Mg3ZnO4 in R-3m, (11-20) surface, 7.5 Å film / GGA-PBEsol / ionization energy: 4.66 eV
PtCoO2 (11-20) in R-3m, no. 166, slab thickness = 7.1 Å / MACE-MPA-0 (machine-learned potential) / surface energy: 0.97 J m-2
AlSb in F-43m / PET-OMat-S (machine-learned potential) / bulk elastic modulus: 49 GPa [lab value: bulk modulus 58.2 GPa (zincblende)]
C, nitrogen at a substitutional site in a sheet, N doping level: 3.12% / HSEsol / electron work function: 3.56 eV
moissanite-6H (SiC) / HSE / calculated widest DOS gap near the Fermi level EF: 2.945 eV / calculated HOMO-LUMO gap: 2.945 eV [lab value: band gap 3.0 eV (6H, 298 K)]
D022 NbGa3 / GGA-PBEsol / density of states within about 0.2 eV of the Fermi energy: 0.156 states/eV per atom
TaWMo2Si8 in Pmmm, no. 47, neutral silicon vacancy (next to 4 Mo, 5 Si and 1 Ta), 24-atom host supercell / r2SCAN+rVV10 / density of states within about 0.4 eV of the Fermi energy: 0.318 states/eV per atom
LuOs2Si2 in I4/mmm, no. 139 / GGA-PBE / density of states within about 0.2 eV of the Fermi energy: 0.579 states/eV per atom